Simulation summary

When Ti2Au2C (space group R-3m) is calculated with r²SCAN+SOC, the density of electronic states g(E) within roughly 0.2 eV on either side of the Fermi level is 0.419 states/eV per atom.
When a S dopant on a Te site (S_Te) in tetragonal Sn₃Te (space group P4/mmm) (site fraction 1/8) is calculated with WC (remark: doubtful: it includes the strain energy of another functional's geometry), the ΔE_sub is -0.23 eV.
When a P dopant on an O site (P_O) (1-fold site) in monoclinic AgCrO₃F (space group C2/m) (site fraction 1/12) is calculated with rVV10, the total magnetic moment per cell is 1 μ_B and the maximum spin magnetic moment on a single atom is 0.307 μ_B.
When a neutral S vacancy defect (Vac_S) (next to 3 Sn) in monoclinic TaSn₃S₄Se₄ (space group P2/m) (pure-element reservoirs, 24-atom supercell) is calculated with LDA (remark: doubtful: it includes the strain energy of another functional's geometry), the defect formation enthalpy ΔHf is 1.89 eV.
When the (100) surface of tetragonal Nb₅W₂ (space group I4/mmm) (t_film = 6.4 Å) is calculated with optPBE-vdW, the electron work function is 3.99 eV.
When the (11-20) surface of rhombohedral Ba₂MgAu (space group R3m) (t_film = 4.7 Å) is calculated with PBEsol, the γ_surf is 0.42 J m-2.
We ran MS2 on Si substituting for Al in InAlAs2 (space group P3m1) (1 in 9) (remark: doubtful: it includes the strain energy of another functional's geometry) and found that its ΔE_sub is 2.15 eV.
We ran HSE06 on a neutral Ge-on-Sn antisite (Ge_Sn) (next to 1 Ge, 2 Si and 1 Sn) in triclinic Sn₅SiGe₆ (space group P1) (pure-element reservoirs, 24-atom supercell) (remark: doubtful: it includes the strain energy of another functional's geometry) and found that its defect formation enthalpy ΔHf is -0.01 eV.
When tetragonal Ba₄PbTe₅ (space group I4/mmm) is calculated with PBEsol, the average volume per atom is 40.4 Å³/atom.
When a (001) film of LaPd4Sn6 (about 10 Å thick (on the ordered crystal's own axes), with Ge for the outermost Sn) is calculated with PBEsol, the electron work function is 4.52 eV.
When hexagonal Zr₂NiP₂ (space group P6₃/mmc) is calculated with r2SCAN, the density of electronic states g(E) within roughly 0.2 eV on either side of the Fermi level is 0.181 states/eV per atom.
We ran OFR2 on neutral interstitial La (Laᵢ) in hexagonal LaPtSb (space group P6₃mc) (pure-element reservoirs, 24-atom supercell) and found that its defect formation enthalpy ΔHf is 2.15 eV.
When cubic Zr₄As₃ (space group I-43d) is calculated with LAK, the density of electronic states g(E) within roughly 0.4 eV on either side of the Fermi level is 0.590 states/eV per atom.
When the (10-10) surface of hexagonal Ti₂Al (space group P-62m) (t_film = 13.0 Å) is calculated with LDA, the electron work function is 3.43 eV.
We ran r2SCAN on a Ga dopant on a Sn site (Ga_Sn) in trigonal CaPtSn (space group P31m) (site fraction 1/9) and found that its density of electronic states g(E) within roughly 0.4 eV on either side of the Fermi level is 0.432 states/eV per atom.
We ran PBEsol on Al substituting for Si in BaIr4Si4 (space group I4/m) (1 in 12) and found that its ΔE_sub is 0.25 eV.
When Zr substituting for Zn in ZnAl2O4 spinel (space group Fd-3m) (1 in 8) is calculated with r2SCAN, the ΔE_sub is 2.13 eV.
We ran r²SCAN+SOC on the (001) surface of AgNO3 (space group P21212) (5.1 Å film) and found that its ionization potential is 7.08 eV.
When a Te dopant on a Mg site (Te_Mg) in wurtzite-stannite MgCu₂SiS₄ (site fraction 1/4) is calculated with AM05 (remark: doubtful: it includes the strain energy of another functional's geometry), the ΔE_sub is 4.37 eV.
We ran PBEsol0 on Ga2Al2PAs3 (space group Cm) and found that its theoretical maximum gap around the Fermi energy is 2.556 eV and its theoretical HOMO-LUMO gap is 2.556 eV.
When a (101)-oriented slab of Mg₂HfZn₃ (approximately 12 Å thick, {310} in cubic notation, with lithium replacing the outermost magnesium) is calculated with PBEsol, the density of electronic states g(E) within roughly 0.2 eV on either side of the Fermi level is 0.541 states/eV per atom.
When a 2D slab of rhombohedral VTe₂H (space group R3m) (number of layers: 1) is calculated with rVV10, the cleavage energy Ecl is 0.45 J m-2.
We ran HSE06 on a neutral Au vacancy defect (Vac_Au) in trigonal Pd₂AuAgSn₄ (space group P-3m1) (32-atom simulation cell) and found that its density of electronic states g(E) within roughly 0.4 eV on either side of the Fermi level is 0.357 states/eV per atom.
When trigonal AlBN₂ (space group P3m1) is calculated with PBEsol, the average volume per atom is 8.2 Å³/atom.
We ran PBEsol on Cr substituting for Ag in AgAlS2 (space group P3m1) (1 in 9) and found that its ΔE_sub is 0.79 eV.
We ran PBEsol+DMFT on a neutral Pt vacancy defect (Vac_Pt) (site 1 of 3) in tetragonal MnPt₇ (space group I4/mmm) (32-atom simulation cell) and found that its long-time d-shell moment in the paramagnet (maximum over sites) is 4.077 μ_B and its instantaneous d-shell moment (maximum over sites) is 4.162 μ_B.
We ran WC on MgSc2Hf (space group P4/mmm) and found that its density of electronic states g(E) within roughly 0.2 eV on either side of the Fermi level is 1.099 states/eV per atom and its mean magnitude of the group velocity on the Fermi surface is 2.109 10⁵ m/s.
We ran AM05 on monoclinic ordered Ag₈Si₀.₅Ge₀.₅ (space group C2/m) (remark: doubtful) and found that its density of electronic states g(E) within roughly 0.4 eV on either side of the Fermi level is 0.261 states/eV per atom.
When orthorhombic Sr₃V₂O₅H₂ (space group Immm) is calculated with r2SCAN (remark: not the ground state), the density of electronic states g(E) within roughly 0.4 eV on either side of the Fermi level is 0.187 states/eV per atom, the electron spin polarization in an energy window around EF is 99.43 % and the maximum spin magnetic moment on a single atom is 1.469 μ_B.
When rhombohedral Co₂AgAl₄ (space group R-3m) is calculated with r2SCAN, the density of electronic states g(E) within roughly 0.4 eV on either side of the Fermi level is 0.453 states/eV per atom, the electron spin polarization in an energy window around EF is -32.20 % and the maximum spin magnetic moment on a single atom is 1.044 μ_B.
We ran HSEsol on a Cl dopant on a Br site (Cl_Br) (next to 5 Cs and 1 Rb) in orthorhombic ordered Cs₀.₇₅Rb₀.₂₅Br (space group Cmmm) (site fraction 1/16) and found that its theoretical maximum gap around the Fermi energy is 5.291 eV and its theoretical HOMO-LUMO gap is 5.291 eV.
When a 2D slab of monoclinic MgV₂Cl₆ (space group C2/m) (2 ML) is calculated with SCAN+rVV10 (remark: not the ground state), the magnetic moment per atom is 0.67 μB/atom.